First-principles data

Crystal	Case	Method	Remark	Result
gas-phase reaction MoOF4 + Si(OCH3)(OSiH3)3 → MoO(OSi(OSiH3)3)F3 + CH3F	second reactant: a molecular model of a methoxy group; surface modeled: silica	r²SCAN-D4//ωB97X-D3(BJ)	not checked against measurements	H(TS) − H(separated reactants) at 298 K on the singlet (S = 0) surface 173.9 kJ mol⁻¹
gas-phase abstraction Pt(MeCp)(CH3)3 + CH3 → Pt(MeCp)(CH2)(CH3)2 + CH4	-	r²SCAN-D4//ωB97X-D3(BJ)	the same calculation in ωB97M-V missed its lab check on activation energies	doublet TS enthalpy relative to isolated reactants (T = 298 K) 29.3 kJ mol⁻¹
gas-phase abstraction from GaF₃ by atomic hydrogen to form GaF₂ and HF	-	r²SCAN-D4//ωB97X-D3(BJ)	the same calculation in ωB97M-V missed its lab check on activation energies	doublet TS enthalpy relative to isolated reactants (T = 298 K) -0.6 kJ mol⁻¹
the gas-phase reaction Mg(OEt)2 → MgH(OEt) + MeCHO	-	PBE0-D3(BJ)	not checked against measurements; the saddle lies below the separated products	one-step activation enthalpy at 298 K 129.4 kJ mol⁻¹; ΔS‡ (298 K, 1 bar), one step 0 J/(mol K)
gas-phase reaction Ir(EtCp)(CO)2 + NH3 → Ir(NH2)(CO)2 + EtCpH	-	PBE0-D3(BJ)	not checked against measurements; the saddle lies below the separated products; the barrier from the reactants' complex may be much higher	enthalpy of activation at 298 K (one step, relative to separated reactants) 106.4 kJ mol⁻¹; S(TS) − ΣS(separated reactants) at 298 K and 1 bar, one step -157 J/(mol K)
gas-phase reaction Si(CH3)3(OCH(CH2N(CH3)2)(CH3)) → CH3N(CH3)CH2CHCH2 + Si(CH3)3(OH)	-	ωB97M-V//PBE0-D3(BJ)	this method missed its lab check on main-group barriers	ΔH‡(298 K), single step 261.2 kJ mol⁻¹
gas-phase reaction MoCpH(CO)3 + NH3 → MoH(NH2)(CO)3 + CpH	-	PBE0-D3(BJ)	not checked against measurements; the saddle lies below the separated products; the barrier from the reactants' complex may be much higher	enthalpy of activation at 298 K (one step, relative to separated reactants) 187.6 kJ mol⁻¹; S(TS) − ΣS(separated reactants) at 298 K and 1 bar, one step -157 J/(mol K)
MoOF₄ + N₂H₄ → Mo(NH₂NH)(OH)F₄ (addition, gas phase)	-	PW6B95-D3(BJ)//ωB97X-D3(BJ)	not checked against measurements	H(TS) − H(separated reactants) at 298 K on the singlet (S = 0) surface 51.0 kJ mol⁻¹
gas-phase reaction ZrCp2Me2 + HF → ZrCp2MeF + CH4	-	r²SCAN-D4//PBE0-D3(BJ)	not checked against measurements; the reactants first form a complex; the barrier from the reactants' complex may be much higher	enthalpy of activation at 298 K (one step, relative to separated reactants) -18.8 kJ mol⁻¹
gas-phase reaction SiMe3(NMe2) + NH3 → SiMe3(NH2) + HNMe2	-	ωB97M(2)//PBE0-D3(BJ)	not checked against measurements; the barrier from the reactants' complex may be much higher	enthalpy of activation at 298 K (one step, relative to separated reactants) 134.9 kJ mol⁻¹
gas-phase reaction Zr(iPr)(OMe)3 → ZrH(OMe)3 + propene	-	r²SCAN-D4//PBE0-D3(BJ)	not checked against measurements	one-step activation enthalpy at 298 K 122.7 kJ mol⁻¹
gas-phase reaction Zr(vinyl)(OMe)3 → ZrH(OMe)3 + C2H2	-	r²SCAN-D4//PBE0-D3(BJ)	not checked against measurements; the saddle lies below the separated products	one-step activation enthalpy at 298 K 188.6 kJ mol⁻¹
the gas-phase ligand exchange TiCl4 + SiH(CH3)3 → TiHCl3 + SiCl(CH3)3	-	PW6B95-D3(BJ)//ωB97X-D3(BJ)	not checked against measurements	H(TS) − H(separated reactants) at 298 K on the singlet (S = 0) surface 92.8 kJ mol⁻¹
the gas-phase ligand exchange HfF4 + Si2H6 → HfHF3 + SiH3SiH2F	-	PBE0-D3(BJ)//ωB97X-D3(BJ)	not checked against measurements; the saddle lies below the separated products	H(TS) − H(separated reactants) at 298 K on the singlet (S = 0) surface 87.6 kJ mol⁻¹
the gas-phase protolysis Cu(acac)2 + HI → Cu(acac)I + Hacac	Hacac: acetylacetone (enol), acac: acetylacetonate	ωB97M-V//ωB97X-D3(BJ)	this method missed its lab check on activation energies	doublet TS enthalpy relative to isolated reactants (T = 298 K) -4.5 kJ mol⁻¹
gas-phase silylation reaction NbCl₅ + SiH₂Cl₂ → Nb(SiHCl₂)Cl₄ + HCl	-	CCSD(T)//ωB97X-D3(BJ)	not checked against measurements; its basis overbinds saddles with such heavy atoms, so the barrier is probably too low	H(TS) − H(separated reactants) at 298 K on the singlet (S = 0) surface 125.6 kJ mol⁻¹